Computed values

crystal	system	functional	remark	result
polar orthorhombic (Pca21) Hf0.5Zr0.5O2 with Si on 6.25% of the cation sites	(001) thin film, in-plane biaxial strain -2%, one Hf15Zr15Si2O64 quasirandom supercell, homogeneous ferroelectric switching along the Pbcm path in which O²⁻ penetrates the cation planes	r2SCAN+rVV10	-	mean anion displacement relative to the cations 0.806 Å; effective charge per anion over the polarisation reversal path -2.00 e
Si(111):H (1 H per top Si)	etch step (*Si)GeHF2 + HCl(g) → *SiH + GeHClF2(g) (HCl breaking the last Ge-Si back bond), simulation box with 1.15 nm² in-plane area	rev-vdW-DF2//r2SCAN+rVV10	r2SCAN+rVV10 missed its lab check on barriers	energy barrier from the adsorbed reactants to the transition state 1.63 eV; barrier height relative to the separated reactants 1.36 eV; reverse activation energy relative to the adsorbed products 1.63 eV
Mn-doped Al(111) (one substitutional dopant, site 2.4 Å below the surface)	-	rev-vdW-DF2	this method missed its lab check on pure metals	substitution energy E_sub (references: gas-phase Mn atom, bulk solid Al) -4.09 eV; segregation energy relative to the equivalent site 4.7 Å below the surface (negative if this site is favored) 0.18 eV
germanium (Ge)	N substitutional (NGe), μ_tot(q = 0) = 1 μB, μ_tot(q = -1) = 0 μB, q = 0 in a metastable atomic configuration	DD-r2SCAN	other motions may carry the capture; from an extrapolated curve; such barriers missed their lab check, and real ones can be far lower	non-radiative electron-capture barrier by Marcus theory, starting from charge state 0 0.01 eV